| Formula | System | Functional | Remark | Result |
|---|---|---|---|---|
| activated complex for nitrogen diffusion into the (111) face of iridium | N overlayer of areal density 10.3 nm⁻² (6 atoms per cell), most weakly held atom between its optimal sites on the surface and no more than 2.15 Å beneath it, remainder left adsorbed | rev-vdW-DF2 | - | largest displacement of a host atom (in the cell, from all its N atoms together) 0.96 Å; strain energy of the host lattice (in the cell, from all its N atoms together) 2.94 eV |
| atomic Si on the Al-terminated θ-CuAl2(001) surface | 1.4 Si atoms/nm², most stable site | rev-vdW-DF2 | - | largest displacement of a host atom 0.18 Å; strain energy of the host lattice 0.25 eV |
| subsurface C_i beneath Co/Si-terminated CoSi(100) | areal carbon concentration 1.3 nm⁻², lowest-energy configuration with the atom 2.15–4.3 Å below the surface | rev-vdW-DF2 | - | largest displacement of a host atom 0.66 Å; strain energy of the host lattice 1.72 eV |
| activated complex for nitrogen diffusion into the (110) face of molybdenum | 1.8 N atoms per nm², between the lowest-energy site up to 2.15 Å below the surface and the lowest-energy site 2.15–4.3 Å below it | rev-vdW-DF2 | - | largest displacement of a host atom 0.24 Å; strain energy of the host lattice 1.24 eV |
| interstitial hydrogen just below the niobium (110) surface | areal hydrogen concentration 1.6 nm⁻², lowest-energy configuration with the atom 2.15–4.3 Å below the surface | rev-vdW-DF2 | - | largest displacement of a host atom 0.09 Å; strain energy of the host lattice 0.11 eV |
| subsurface fluorine occupying an interstitial position in Si-terminated TaSi₂(10-12) | areal fluorine concentration 1.0 nm⁻², lowest-energy configuration with the atom 2.15–4.3 Å below the surface | rev-vdW-DF2 | a host atom moved far off its site | largest displacement of a host atom 1.22 Å; strain energy of the host lattice 1.76 eV |
| the transition state for diffusion of H into the Ru/Si-terminated CsCl-type RuSi(110) surface | 1.4 H atoms/nm², between its most stable site on the surface and that up to 2.15 Å deep | rev-vdW-DF2 | - | largest displacement of a host atom 0.42 Å; strain energy of the host lattice 0.44 eV |
| interstitial oxygen just below the rhodium (110) surface | areal oxygen concentration 1.6 nm⁻², lowest-energy configuration with the atom 2.15–4.3 Å below the surface | rev-vdW-DF2 | - | largest displacement of a host atom 0.44 Å; strain energy of the host lattice 1.89 eV |
| subsurface H_i beneath Ni/Si-terminated NiSi(111) | axes b < a < c, 1.3 H atoms/nm², most stable site 2.15 to 4.3 Å deep | rev-vdW-DF2 | - | largest displacement of a host atom 0.18 Å; strain energy of the host lattice 0.18 eV |
| transition-state structure for O diffusing into RuAl(100) (Al termination) | O at 1.4 at./nm², between its strongest binding sites on the surface and within 2.15 Å below it | rev-vdW-DF2 | - | largest displacement of a host atom 1.44 Å; strain energy of the host lattice 2.53 eV |
| interstitial nitrogen just below the copper (100) surface | areal nitrogen concentration 1.7 nm⁻², lowest-energy configuration with the atom 2.15–4.3 Å below the surface | rev-vdW-DF2 | - | largest displacement of a host atom 0.23 Å; strain energy of the host lattice 0.46 eV |
| atomic H on the ferromagnetic Ni(111) surface | H at 2.1 at./nm², strongest binding site | rev-vdW-DF2 | - | largest displacement of a host atom 0.04 Å; strain energy of the host lattice 0.01 eV |